At the HSE06+D3 level, CdI$_3$Li (C2/m) (-0.8% uniaxial strain parallel to [100]) shows a calculated minimum direct energy gap of 3.619 eV.

At the TPSS level, Bi$_2$O$_6$SrTi (R3) shows a hole effective mass (harmonic mean over directions) of 3.066 m0.

According to r2SCAN+D3(BJ), 1T-TiTe2 (P-3m1) (-1% biaxial strain in the (11-20) plane) has a cell parameter a of 3.753 Å, a cell length c of 6.492 Å, a density ρ of 6.311 g/cm3, a nearest-neighbor distance averaged over all atoms of 2.748 Å, a distance from titanium to the closest atom in its first coordination shell of 2.748 Å and a longest Ti bond length in the first coordination shell of 2.759 Å. Measurements on unstrained TiTe2 (CdI2 type, P-3m1) find a = 3.764 Å (X-ray diffraction). Measurements on unstrained TiTe2 (hexagonal, P-3m1) find a density of 6.34 g/cm³.

According to HSE12s, In3Se4 (R-3m) (-3.6% uniaxial strain along [1-100], other dimensions held) has a calculated E$_g$ of 0.00 eV. In experiments on In3Se4 (phase not stated), the optical gap is 0.55 eV (approximate, self-doped n-type).

According to PET-OMat-S (machine-learned potential), LaZn2GeSb (P4/nmm) has a formation energy of -0.40 eV/atom.

According to PBEsol+DMFT, Mn$_3$N (P6$_3$22) (-1.6% (10$\bar{1}$0) biaxial strain) has a largest screened d-shell local moment in the paramagnetic phase of 3.030 μB and a largest instantaneous d-electron local moment of 3.350 μB.

According to PET-MAD-S 1.6+D3(BJ) (machine-learned potential), C$_8$H$_7$BrO$_2$Ru (P$\bar{1}$) has a lowest Γ-point phonon frequency excluding acoustic modes (imaginary reported as negative) of 37.04 cm^-1.

At the r2SCAN+D3(BJ) level, C3FN (P21/m) (at 3 GPa) shows a V/N of 12.2 Å^3/atom.

At the LAK level, Pd$_2$Sc$_3$Sn$_4$ (P$\bar{6}$) (remark: doubtful: it includes the strain energy of another functional's geometry) shows a formation energy of -0.48 eV/atom.

At the TASK level, BrCoLaNb$_2$O$_7$ (P4/mmm) (-0.75% (001) biaxial strain) shows an electronic DOS in a window of about ±0.4 eV centered on the Fermi energy of 0.238 states/eV per atom, a spin polarization ratio near the Fermi energy of -97.90 % and a largest on-site spin moment of 2.689 μB.

At the PET-MAD-S 1.6 (machine-learned potential) level, HgSe$_2$Te$_4$Zn$_5$ (P3m1) shows a V/N of 27.6 Å^3/atom.

At the r2SCAN+rVV10 level, Re$_2$Sn$_3$Te$_{10}$ (P$\bar{3}$m1) shows a density ρ of 7.608 g/cm3, a nearest-neighbor distance averaged over all atoms of 2.845 Å, a cell parameter a of 4.025 Å, a cell length c of 31.18 Å and an average Re-site bond length (6 nearest neighbors) of 2.719 Å.

At the hybrid DFT (HSE06) level, Fe6BSi2 (P-62m) (-1.5% biaxial strain in the (0001) plane) shows a total magnetic moment per atom of 1.62 μB/atom.

At the PET-OMat-S (machine-learned potential) level, CoFe8Pt3 (P2/m) shows a V/N of 12.9 Å^3/atom.

At the hybrid DFT (HSE06) level, potassium astatide (Fm$\bar{3}$m) shows a calculated minimum direct energy gap of 3.880 eV.

According to hybrid DFT (HSE06), ordered Sn$_{0.3}$Ge$_{0.4}$Si$_{0.3}$ (Imm2) has a longest Si bond length in the first coordination shell of 2.581 Å.